DFT results

According to r²SCAN+SOC, Ru₂Pt₂NiAl₅ [P4/mmm, #123] has an average DOS within approximately ±0.4 eV of the Fermi level of 0.372 states/eV per atom.
According to r²SCAN+rVV10, Sr₂RuGa₃ [P6₃/mmc, #194] has a heat of formation of -0.42 eV atom⁻¹.
At the GGA-PBEsol level, substitutional platinum on the palladium site (PtPd) in ScPdNiSi₃ [C2/m, #12] (on 1 of 8 sublattice sites) shows an average DOS within approximately ±0.4 eV of the Fermi level of 0.372 states/eV per atom.
According to r²SCAN+D3(BJ), ordered Mg₀.₂₅Cd₀.₅Zn₀.₂₅Se [P3m1, #156] has a hole effective mass (harmonic mean over directions) of 0.380 m0.
At the HSE level, a neutral boron interstitial defect (Bᵢ) in Pd₂In [C2/m, #12] (palladium-rich, 36 atoms/cell) (remark: doubtful: it includes the strain energy of another functional's geometry) shows a formation energy E_f of 0.99 eV.
According to GGA-PBEsol, Fe₃Co₂Ni₃ [P3m1, #156] has an average DOS within approximately ±0.4 eV of the Fermi level of 1.280 states/eV per atom, a degree of spin polarisation around E_F of -24.13 %, a G_H of 76.47 GPa, a polycrystalline Young's modulus (Hill) of 201.5 GPa, a c11 of 297.4 GPa and a c12 of 175.9 GPa.
According to r²SCAN, a neutral barium self-interstitial (Baᵢ) in BaCu₃S₃ [R3̄, #148] (28 atoms per supercell) has a greatest distance moved by any host atom of 0.052 angstrom.
According to GGA-PBEsol, substitutional gallium on the silicon site (GaSi) in Ca₃Pt₄Si₂ [C2/m, #12] (on 1 of 6 sublattice sites) has a substitution energy of 0.40 eV.
According to HSE, the (100) surface plane of sodium nickel oxide (NaNiO₂) [Pmmn, #59] (5.6 Å thick) has a magnetization M of 0.50 μB/atom.
At the r²SCAN level, the FeIr₅(010) surface [Cm, #8] (5.4 Å thick) shows a work function φ of 4.89 eV.
According to HSE06+D3, a sheet of NbTeSeI₂ [C2/m, #12] (1 layer thick) has an average nearest-neighbour interatomic distance of 2.694 angstrom, a vertical distance between the top and bottom atoms of 4.779 angstrom, an a-axis length of 7.149 angstrom and a b-axis length of 12.25 angstrom.
At the GGA-PBEsol level, Ca₂Pt₃CuGa₄ [P4̄m2, #115] shows an average DOS within approximately ±0.4 eV of the Fermi level of 0.478 states/eV per atom.
At the r²SCAN level, the (10-10) surface of NbMo6 [R-3] (10.2 Å film) shows a computed bandgap of 0.00 eV.
According to r²SCAN, ordered SrPtSi₀.₅Ge₂.₅ [Amm2, #38] has an a-axis length of 6.334 angstrom, a b-axis length of 6.382 angstrom, a c of 10.01 angstrom, a ρ of 7.854 g/cc, an average nearest-neighbour interatomic distance of 2.635 angstrom and an average distance from Sr to its 18 nearest neighbors of 3.431 angstrom.
At the HSE06+D3 level, substitutional molybdenum on the germanium site (MoGe) in germanium disulfide (GeS₂) [P4₂/nmc, #137] (on 1 of 8 sublattice sites) shows an a-axis length of 3.512 angstrom, a c of 11.31 angstrom, an average nearest-neighbor distance at the 4-coordinate dopant site of 2.216 angstrom and a relative change in volume per atom of 1.028 %.
At the r²SCAN level, a neutral molybdenum monovacancy (VMo) in Mo₂Al [P3̄m1, #164] (27 atoms per supercell) shows an average DOS within approximately ±0.4 eV of the Fermi level of 0.497 states/eV per atom.
According to r²SCAN, ordered Sr₀.₅Ca₀.₅AuZn [P3̄m1, #164] has a volume per atom of 23.3 Å³ per atom.
At the r²SCAN level, a neutral hydrogen monovacancy (VH) in a sheet of H₃OBr (35 atoms per supercell) shows a net μ_spin per cell of 1 μ_B and a maximum local spin moment of 0.410 μ_B.
According to HSE, neutral antisite titanium on the antimony sublattice (TiSb) (site 2 of 2) in Ti₁₁Sb₅ [C2, #5] (antimony-rich, 32 atoms/cell) (remark: doubtful: it includes the strain energy of another functional's geometry) has a formation energy E_f of 2.83 eV.
According to GGA-PBEsol, the HfZr₂N(100) surface [Cmc2₁, #36] (4.8 Å thick) has a work function φ of 3.30 eV.
According to r²SCAN, the Nb₂CoSi₂(010) surface [C2/m, #12] (5.5 Å thick) has a work function φ of 4.48 eV.
According to GGA-PBEsol, substitutional antimony on the aluminum site (SbAl) (12-fold site) in ε-Fe₅Al₈ (on 1 of 16 sublattice sites) has a substitution energy of 1.95 eV.
At the r²SCAN+D3(BJ) level, a sheet of VPt2SSe5 [Cm] (1 layer) shows a magnetization M of 0.11 μB/atom.
At the GGA-PBEsol level, the RbErO₂(112̄0) surface [R3̄m, #166] (5.2 Å thick) shows a maximum local spin moment of 2.861 μ_B.
According to HSE, the TiWO₃(100) surface [C2/m, #12] (5.2 Å thick) (remark: doubtful) has a work function φ of 4.49 eV.
At the GGA-PBEsol level, RuAsSe [P21] shows a transverse elastic wave velocity in the polycrystal of 3.463 km/s and a Debye temperature Θ_D from the average sound velocity of 441.6 K.
At the HSE level, the ordered Cd₀.₇₅Zn₀.₂₅S₀.₂₅Te₀.₇₅(112̄0) surface [R3m, #160] (4.4 Å thick) shows a computed E_g^dir of 2.899 eV.
At the GGA-PBEsol level, the MgS₂(112̄0) surface [R3̄m, #166] (5.9 Å thick) shows a surface energy σ of 0.68 J m⁻².
According to GGA-PBEsol, the Co₈In(001) surface [I4/mmm, #139] (7.1 Å thick) has a surface energy σ of 2.55 J m⁻².
At the r²SCAN+rVV10 level, the (110) surface of Fr2NiCl6 [Fm-3m] (10.9 Å film) shows a surface energy σ of 0.22 J m⁻².
At the r²SCAN level, a neutral titanium monovacancy (VTi) in Ti₂ZnAl [P4/mmm, #123] (vs. pure elements, 32 atoms/cell) shows a formation energy E_f of 2.01 eV.
According to HSE, Ce2Pd2Cd [P4/mbm] has a computed bandgap of 0.00 eV.